DFT results

orthorhombic GaInNa₂Te₄ (Pmm2) | SevenNet-l3i5 (machine-learned potential) | total energy with respect to the I-42m-ordered phase: 3.049 meV atom⁻¹
rhombohedral Ga₂NiFe₄ (R-3m), +1.5% (0001) biaxial strain | PBEsol+SOC | N(E) within ~0.2 eV of EF: 0.520 states/eV per atom | maximum atom-resolved spin moment: 2.209 μB | magnitude of the largest atomic orbital magnetic moment: 0.054 μB